| crystal | space group | case | method | remark | CBM effective mass [m_0] |
|---|---|---|---|---|---|
| ordered PbS0.2Se0.8 | #87 | - | DFT (LDA) | doubtful: the gap is so narrow that the bands may be inverted | 0.11 |
| Tl7InTe4 | #156 | - | DFT-r2SCAN | doubtful: the gap is so narrow that the bands may be inverted | 0.25 |
| ordered Ag2Zn0.5Cd0.5SiS2Se2 | #1 | - | DFT-HSE06 | - | 0.19 |
| Pt2AgS3 | #164 | - | TPSS | doubtful | 0.15 |
| TaTe4Cl | #15 | - | rMGGAC | doubtful | 0.68 |
| In3GaAl2P6 | C222 | - | DFT-r2SCAN | doubtful | 0.19 |
| Rb2CuAuI2Br4 | #69 | - | DFT-r2SCAN | - | 0.29 |
| zinc-blende beryllium telluride | - | - | DFT-r2SCAN | - | 0.36 |
| Pb4CdSe2STe2 | #8 | - | DFT-PBEsol | doubtful | 0.18 |
| Sn4Se3SC4N4F4 | #6 | - | optPBE-vdW | - | 0.85 |
| ordered K0.5Na0.5TlCl4 | #82 | - | TM | - | 0.54 |
| ordered Mg0.5Hg0.5PbP2 | #82 | - | DFT-HSE06 | - | 0.03 |
| GeSe (germanium selenide) | #166 | ultrathin sheet, 4 ML | TPSS | - | 0.26 |
| SrNiO3 (strontium nickelate) | #186 | - | DFT-r2SCAN | - | 1.59 |
| ordered Sr0.5Ca0.5ZnCl4 | #82 | - | PBEsol+D3(BJ) | - | 0.43 |
| InAt3 | #12 | - | HSE06+D3 | - | 0.19 |
| ordered K0.5Na0.5SrBr3 | #146 | - | DFT (LDA) | - | 0.33 |
| W2S3Te | C2/m | sheet, 3 layers | r²SCAN+SOC | - | 0.54 |
| Cs4SnPb3Br12 | #87 | - | DFT-r2SCAN | - | 0.23 |
| K2HF | #166 | - | r²SCAN+D4 | - | 0.57 |
| ordered Mg0.4Cd0.6S0.2Se0.8 | #160 | - | DFT-r2SCAN | - | 0.15 |
| NaHgSe | C2/m | - | DFT-HSE06 | - | 0.23 |
| Sr5Nb2V2O15 | #156 | - | DFT-PBEsol | - | 1.21 |
| Be6NiO8 | #225 | - | HSE12 | - | 0.84 |